monoclinic TiPt2Zn2 (#12) by HSE06 hybrid DFT (remark: doubtful: it includes the strain energy of another functional's geometry) -> formation enthalpy -0.74 eV atom⁻¹
tetragonal CsRb3Sr4Sb4 (#107) by HSE06 hybrid DFT -> formation enthalpy -0.89 eV atom⁻¹
Ca2YAu2AgIn3 (Amm2) by AM05 (remark: doubtful: it includes the strain energy of another functional's geometry) -> formation enthalpy -0.61 eV atom⁻¹
monoclinic AgAuTa2S6 (#12) by DFT (PBEsol) -> formation enthalpy -0.72 eV atom⁻¹
hexagonal Zr6RuInSi (#174) by BLYP -> formation enthalpy -0.41 eV atom⁻¹
RbLuO2 (P63/mmc) by vdW-DF-C09 (remark: doubtful: it includes the strain energy of another functional's geometry) -> formation enthalpy -3.04 eV atom⁻¹
orthorhombic Zr3Ni (#63) by HSE06 hybrid DFT (remark: doubtful: it includes the strain energy of another functional's geometry) -> formation enthalpy -0.21 eV atom⁻¹
rhombohedral InBiTe2 (#160) by DFT (PBEsol) -> formation enthalpy -0.19 eV atom⁻¹
Cs2NiCl5 (I4mm) by optPBE-vdW -> formation enthalpy -1.52 eV atom⁻¹
NaOsOCl4 (C2/m), sheet, 1 layer by optB88-vdW (remark: doubtful: it includes the strain energy of another functional's geometry) -> formation enthalpy -1.18 eV atom⁻¹
orthorhombic Hf6Fe5Co (#71) by DFT (PBEsol) -> formation enthalpy -0.35 eV atom⁻¹
Sc4CoRu3C8 (I-42m) by r2SCAN meta-GGA -> formation enthalpy -0.26 eV atom⁻¹
rhombohedral Al8AsP3Sb4 (#166) by HSE06 hybrid DFT (remark: doubtful: it includes the strain energy of another functional's geometry) -> formation enthalpy -0.15 eV atom⁻¹
Cs2KInBr4 (I4/mmm) by PET-OMAD-S (machine-learned potential) -> formation enthalpy -1.54 eV atom⁻¹
orthorhombic Ta3Mn3Co3Al2Ga (#44) by DFT (PBEsol) -> formation enthalpy -0.38 eV atom⁻¹
Ta4FeRh (P4/mcc) by HSE06 hybrid DFT (remark: doubtful: it includes the strain energy of another functional's geometry) -> formation enthalpy -0.07 eV atom⁻¹
orthorhombic HfTaPt2Si2 (#31) by r²SCAN+SOC -> formation enthalpy -0.93 eV atom⁻¹
tetragonal Sc2Rh4Zn2B (#139) by BEEF-vdW -> formation enthalpy -0.70 eV atom⁻¹
CSnPb2 (Pmn21) by DFT (PBEsol) -> formation enthalpy 0.83 eV atom⁻¹
monoclinic Co5PtAl8 (#10) by DFT (PBEsol) -> formation enthalpy -0.57 eV atom⁻¹
Ru4Co5 (I4/mmm) by DFT (PBEsol) -> formation enthalpy 0.12 eV atom⁻¹
tetragonal Na2HgSe2 (#139) by DFT (PBEsol) -> formation enthalpy -0.70 eV atom⁻¹
orthorhombic NaGe6 (#63) by HSE06 hybrid DFT -> formation enthalpy 0.04 eV atom⁻¹
AuAgCuIn (P3m1) by SevenNet-0 (machine-learned potential) -> formation enthalpy 0.06 eV atom⁻¹
tetragonal TaV4Mo5 (#123) by r2SCAN meta-GGA -> formation enthalpy -0.13 eV atom⁻¹
rhombohedral AuCu2Sn4 (#166) by r²SCAN+D3(BJ) (remark: doubtful: it includes the strain energy of another functional's geometry) -> formation enthalpy -0.01 eV atom⁻¹
Pt4Ni (I4/m) by BEEF-vdW (remark: doubtful: it includes the strain energy of another functional's geometry) -> formation enthalpy -0.02 eV atom⁻¹
Pb3Si3C4Ge2 (Cm) by DFT (PBEsol) -> formation enthalpy 0.71 eV atom⁻¹
trigonal Nb2Ru (#164) by DFT (PBEsol) -> formation enthalpy -0.23 eV atom⁻¹
orthorhombic Fe3NiGa12 (#38) by r2SCAN meta-GGA (remark: doubtful: it includes the strain energy of another functional's geometry) -> formation enthalpy -0.13 eV atom⁻¹
Ti3RhIr8 (P2/m) by DFT-LDA (remark: doubtful: it includes the strain energy of another functional's geometry) -> formation enthalpy -0.72 eV atom⁻¹
monoclinic SrS2 (#15) by r2SCAN meta-GGA -> formation enthalpy -1.65 eV atom⁻¹